Calculated properties

SevenNet-l3i5 (machine-learned potential) gives triclinic Al₂Si₂S₃O₃ [#1] a formation energy per atom of -1.6 eV atom⁻¹. GGA-PBEsol gives a La-on-Mo substitution (LaMo) (12-fold site) in tetragonal Mo₃B₂ [#127] (on 1 of 18 sublattice sites) a substitutional energy of 5.0 eV. MS-PBEl predicts that the (100) surface of ZnSb2 [P21/c] (9.8 Å film) has a valence band maximum below the vacuum level of 4.3 eV. r²SCAN gives a (001)-oriented slab of Al₈Rh₂Fe (slab thickness of about 11 Å, indexed in the ordered cell, Al atoms nearest the surface replaced with In) a DOS near EF (about ±0.2 eV) of 0.239 states/eV per atom. GGA-PBEsol gives the (10-10) surface of PtAg [P-3m1] (9.6 Å film) a calculated electronic band gap of 0.0 eV. HSE predicts that trigonal AlRuZr [#157] has a DOS near EF (about ±0.4 eV) of 0.552 states/eV per atom. HSE predicts that rhombohedral WSn₃Cd₃O₁₂ [#146] has a lattice parameter a of 9.474 Å and a unit-cell parameter c of 8.962 Å. GGA-PBEsol predicts that a neutral Ge-on-Pd antisite in Sc2Pd2Ge3 [P21/m] (28-atom cell, from the pure elements) has an E_f of 1.8 eV. B3LYP gives an Al-on-In substitution (AlIn) in wolframite indium niobate (on 1 of 4 sublattice sites) a calculated widest DOS gap near the Fermi level EF of 5.126 eV and a calculated E_gap (HOMO-LUMO) of 5.126 eV. PET-OMAD-S (machine-learned potential) gives a neutral missing Pt atom (VPt) (site 4 of 5) in tetragonal Pt₁₄MoNb [#123] (32-atom host supercell, chemical potentials taken from the elemental phases) an E_f of 1.7 eV. SCAN gives Cu substituting for Pd in Co2Pd [I4/mmm] (20% Cu) a DOS near EF (about ±0.4 eV) of 0.737 states/eV per atom, a spin polarization around the Fermi energy of -63.70 %, a total spin moment per cell of 19.93 Bohr magnetons and a max. atomic spin moment ms of 1.933 Bohr magnetons. HSE gives orthorhombic ZnNi₂SrF₈ [#65] a lattice parameter a of 6.828 Å, a b-axis lattice constant of 7.084 Å and a unit-cell parameter c of 6.566 Å. r²SCAN+rVV10 predicts that a Bi-on-Si substitution (BiSi) (site 1 of 4) in trigonal ordered Ge₀.₇₅Si₀.₂₅ [#156] (on 1 of 12 sublattice sites) (remark: doubtful: it includes the strain energy of another functional's geometry) has a substitutional energy of 1.3 eV. r²SCAN predicts that the (11-20) surface of Cu3Al4 [R3m] (6.8 Å film) has a surface energy γ of 1.2 J m-2. HISS+SOC predicts that monoclinic ThCaI₆ [#12] has an electron effective mass of 0.71 m₀. r²SCAN+D3(BJ) predicts that a tetragonal zinc cyanamide(110) slab [#122] (9.3 Å thick film) has a surface energy γ of 0.5 J m-2. HSE predicts that a (110)-oriented slab of PdPt₃Hf₂ (~7 Å thick) has a DOS near EF (about ±0.2 eV) of 0.288 states/eV per atom. PBEsol+D3 gives a neutral missing La atom (VLa) in rhombohedral lanthanum gallate (supercell size: 30 atoms) a total spin moment per cell of 3 Bohr magnetons and a max. atomic spin moment ms of 0.616 Bohr magnetons. HISS predicts that an ultrathin sheet of triclinic GaSe₂ [#2] (number of layers: 2) has an electron effective mass of 0.29 m₀. GGA-PBEsol predicts that a tetragonal Co₃Mn(100) slab [#139] (5.2 Å thick film) has an E_vac − EF of 4.8 eV. TASK gives tetragonal InAlAu₁₀Mn₂ [#139] a net magnetization of 0.7 Bohr magnetons per atom. SCAN+rVV10 predicts that an ultrathin sheet of PdPtTe₃S (remark: doubtful) has an E_vac − EF of 4.3 eV. r²SCAN+D3(BJ)-ATM gives an orthorhombic YGe₂NbO₆(010) slab [#38] (12.4 Å thick film) a surface energy γ of 0.7 J m-2. BLYP predicts that a (110)-oriented slab of Au₂La (t ≈ 8 Å, outermost Au atoms replaced with Cu) has an E_vac − EF of 2.6 eV. r²SCAN predicts that a Be-on-Zn substitution (BeZn) in zinc oxide (on 1 of 18 sublattice sites) has a calculated widest DOS gap near the Fermi level EF of 1.394 eV and a calculated E_gap (HOMO-LUMO) of 1.394 eV. Measurements on undoped ZnO (P63mc) find a band gap of 3.2 eV (bulk). GGA-PBEsol predicts that Sn2SiSe4 [Cm] has an average volume per atom of 28 Å^3/atom. LDA predicts that a tetragonal Pd₂CaSiP(100) slab [#107] (6.2 Å thick film) (remark: doubtful: it includes the strain energy of another functional's geometry) has a surface energy γ of 1.3 J m-2. GW (G0W0 from r²SCAN) gives tetragonal cesium tetrachloropalladate(II) [#123] a calculated widest DOS gap near the Fermi level EF of 4.744 eV and a calculated E_gap (HOMO-LUMO) of 4.744 eV. MVS predicts that tetragonal TiHfSr₂O₆ [#87] (remark: doubtful) has an electron effective mass of 0.84 m₀. r²SCAN gives an Au-on-Ir substitution (AuIr) in tetragonal NiCo₅Ir [#107] (on 1 of 5 sublattice sites) a lattice parameter a of 2.575 Å, a unit-cell parameter c of 24.25 Å, an average distance from the dopant site to its 12 nearest neighbors of 2.652 Å and a relative change in volume per atom of 0.786 %. SevenNet-0+D3(BJ) (machine-learned potential) predicts that a neutral H interstitial (Hᵢ) in orthorhombic cesium octahydrotriborate [#63] (72-atom host supercell, chemical potentials taken from the elemental phases) has an E_f of 0.4 eV. SevenNet-l3i5 (machine-learned potential) predicts that the (010) surface of Ni3Te2Se4 [C2/m] (5.5 Å film) has a surface energy γ of 0.5 J m-2.